{"compound": "Ba2MnTeO6", "space_group": "No. 225", "method": "Boltzmann equation in the hybrid HSE06", "remark": "without scattering by spins", "ratio of the best direction's lattice thermal conductivity to the worst's at 300 K by the Boltzmann equation in HSE06": 1.00, "lattice thermal conductivity in its worst direction at 300 K by the Boltzmann equation in HSE06 [W/(m K)]": 5.05, "mean lattice thermal conductivity at 300 K by the Boltzmann equation in HSE06 [W/(m K)]": 5.05}
{"compound": "chalcopyrite BeSiAs2", "space_group": "I-42d", "method": "r²SCAN", "lattice thermal conductivity in its best direction at 300 K by the Boltzmann equation in r2SCAN [W/(m K)]": 124.89}
{"compound": "sodium mercury oxide (Na2HgO2)", "space_group": "No. 139", "system": "start: r²SCAN", "method": "GW (G₀W₀@r2SCAN)", "theoretical band gap [eV]": 3.43}
{"compound": "delafossite YCuO2", "space_group": "R-3m", "method": "DD-RSH-CAM with spin-orbit coupling", "theoretical band gap [eV]": 4.98, "experiment": "YCuO2 (phase not stated): optical gap 3.5 eV"}
{"compound": "Sc3AsTe2", "space_group": "No. 166", "system": "spin-orbit: if heavy", "method": "Eliashberg theory (on r2SCAN's linear response, with PBEsol's spin-orbit correction)", "superconducting temperature by isotropic Eliashberg theory in r2SCAN, with any correction for spin-orbit coupling [K]": 0.0, "superconducting temperature by anisotropic Eliashberg theory in r2SCAN, with any correction for spin-orbit coupling [K]": 0.0, "electron-phonon coupling λ": 0.33, "logarithmic mean energy of the phonons that couple in r2SCAN, with any correction for spin-orbit coupling [meV]": 16.5, "Sommerfeld coefficient γ in r2SCAN, with any correction for spin-orbit coupling [mJ/(mol K²)]": 13.66, "product of λ and the phonons' mean square energy in r2SCAN, with any correction for spin-orbit coupling [meV²]": 127}
{"compound": "cesium erbium oxide (CsErO2)", "space_group": "No. 194", "method": "r²SCAN", "volume [Å³ per atom]": 18.0}
{"compound": "PrGaTe2", "space_group": "Pmc21", "system": "(011) surface", "method": "r2SCAN+rVV10", "remark": "perhaps lowered by a distortion", "surface energy [J/m²]": 0.59}
{"compound": "Co(VO)2(PO4)2", "space_group": "No. 14", "method": "r2SCAN+U", "free path beyond which half of the heat is carried at 300 K by the Boltzmann equation in r2SCAN+U [nm]": 34.5, "share of the heat-carrying phonons' scattering that is by four-phonon collisions at 300 K by the Boltzmann equation in r2SCAN+U [%]": 7.3}
{"compound": "zinc-blende BP", "space_group": "F-43m", "system": "(110) surface", "method": "r2SCAN+rVV10", "ionization potential [eV]": 5.71}
{"compound": "gallium aluminum phosphide (GaAl2P3)", "space_group": "No. 9", "method": "r²SCAN", "lattice thermal conductivity in its best direction at 300 K by the Boltzmann equation in r2SCAN [W/(m K)]": 40.10}
{"compound": "titanium gallium nitride (Ti3Ga2N)", "space_group": "No. 213", "method": "phonons alone in r2SCAN, at 300 K", "mean free path of electrons at 300 K in r2SCAN, with any correction for spin-orbit coupling [nm]": 3.7, "phonon-limited resistivity at 300 K in r2SCAN, with any correction for spin-orbit coupling [μΩ cm]": 71.57}
{"compound": "titanium tin nitride (Ti3SnN2)", "space_group": "No. 194", "method": "r²SCAN", "shear modulus [GPa]": 101, "Young's modulus [GPa]": 257}
{"compound": "In2GeTe", "space_group": "No. 122", "method": "evGW0 from r2SCAN", "least direct gap by evGW0 [eV]": 0.48}
{"compound": "Al2TeS2", "space_group": "No. 109", "method": "a thermal average over PBEsol's bands (fitted to HSE06's, with spin-orbit coupling)", "holes' conductivity mass on HSE06's bands [mₑ]": 2.824}
{"compound": "ThCr2Si2-type LaCo2Si2", "space_group": "No. 139", "method": "r²SCAN", "formation energy [eV per atom]": -0.65}
{"compound": "silver gallium sulfide (AgGa5S8)", "space_group": "No. 111", "method": "HSE", "net magnetic moment [μB per atom]": 0.00}
{"compound": "Ho2Pd6Be intermetallic", "space_group": "No. 225", "method": "r²SCAN", "shear modulus [GPa]": 29, "Young's modulus [GPa]": 82}
{"compound": "Li2IrIn8 intermetallic", "space_group": "No. 123", "system": "(113) slab", "method": "r²SCAN", "surface energy [J/m²]": 0.59}
{"compound": "CuZn2InSe4", "space_group": "I-42m", "method": "Boltzmann equation in r2SCAN", "share of the lattice thermal conductivity that is tunnelling between modes at 300 K by the Boltzmann equation in r2SCAN [%]": 1.74, "ratio of the best direction's lattice thermal conductivity to the worst's at 300 K by the Boltzmann equation in r2SCAN": 1.00, "lattice thermal conductivity in its worst direction at 300 K by the Boltzmann equation in r2SCAN [W/(m K)]": 8.26, "mean width of the phonons, as a share of their frequency, at 300 K by the Boltzmann equation in r2SCAN [%]": 1.82, "mean lattice thermal conductivity at 300 K by the Boltzmann equation in r2SCAN [W/(m K)]": 8.27, "mean lattice thermal conductivity in r2SCAN at 300 K in grains of 20 nm [W/(m K)]": 1.98}
{"compound": "HgCd3Te4", "space_group": "I-42m", "method": "HSE", "theoretical band gap [eV]": 1.15, "experiment": "Cd0.75Hg0.25Te (alloy, F-43m): optical gap 1.15 eV (film, electrodeposited as x = 0.72, annealed at 300 C with Hg loss, optical absorption)"}
{"compound": "silver zinc gallium selenide (AgZnGaSe3)", "space_group": "No. 8", "method": "HSE", "theoretical least direct gap [eV]": 1.14}
{"compound": "L10 FePd", "space_group": "P4/mmm", "method": "r²SCAN", "shear modulus [GPa]": 73, "Young's modulus [GPa]": 193}
{"compound": "Ag2CuGeO4", "space_group": "No. 12", "method": "r2SCAN+U", "theoretical least direct gap [eV]": 0.99}
{"compound": "Sr4As2O", "space_group": "I4/mmm", "method": "r2SCAN+rVV10", "volume [Å³ per atom]": 27.1}